Calculated properties

[PBEsol on rescaled r²SCAN geometries] Mo (Im-3m), free-standing 1.1 nm thick (100) film, 7 atomic layers, with 10.1 N atoms/nm² adsorbed in an ordered layer on the top face (remark: this method missed its lab check on elements' work functions): average work function of the top and bottom surfaces = 3.83 eV
[rev-vdW-DF2] CH3C adsorbed on Ru(0001), slab area 1.02 × 10⁻¹⁴ cm² per cell: WF at 9.8 per nm² = 3.59 eV, average Bader charge per adsorbate at a coverage of 9.8 nm⁻² = -0.40 e, WF at 10.8 per nm² = 3.50 eV, average Bader charge per adsorbate at a coverage of 10.8 nm⁻² = -0.39 e, WF at 11.8 per nm² = 3.36 eV, average Bader charge per adsorbate at a coverage of 11.8 nm⁻² = -0.38 e
[rev-vdW-DF2//r²SCAN+rVV10] Cu(100) + 23.7 H/nm² (adsorbed on the bare surface), periodic surface cell, 1.01 nm² in area (remark: a rebuilt layer, which a real surface needn't reach; r2SCAN+rVV10 missed its lab check on level shifts): surface work function = 5.09 eV, work function change upon surface modification = 0.33 eV
[rev-vdW-DF2] an adlayer of atomic C on Al-terminated NiAl(100), 1.0 nm² cell: WF at 8.0 per nm² = 4.32 eV, average Bader charge per adsorbate at a coverage of 8.0 nm⁻² = -2.57 e, WF at 12.1 per nm² = 4.26 eV, average Bader charge per adsorbate at a coverage of 12.1 nm⁻² = -2.23 e
[r²SCAN+rVV10] clean TiN(100) surface after uptake of 8.4 Cl atoms/nm², periodic surface cell, 0.71 nm² in area: surface work function = 6.13 eV, work function change upon surface modification = 3.33 eV
[rev-vdW-DF2] adlayer of MoCp on Si-terminated tetragonal MoSi2(112), slab area 1.65 × 10⁻¹⁴ cm² per cell: WF at 2.4 per nm² = 3.70 eV, average Bader charge per adsorbate at a coverage of 2.4 nm⁻² = 0.15 e, WF at 3.0 per nm² = 3.72 eV, average Bader charge per adsorbate at a coverage of 3.0 nm⁻² = 0.12 e, WF at 3.6 per nm² = 3.70 eV, average Bader charge per adsorbate at a coverage of 3.6 nm⁻² = 0.11 e
[rev-vdW-DF2] CH3O* on Ni/Si-terminated NiSi(111), slab area 1.16 × 10⁻¹⁴ cm² per cell (remark: the surface itself rearranges): WF at 8.6 per nm² = 3.35 eV, average Bader charge per adsorbate at a coverage of 8.6 nm⁻² = -0.81 e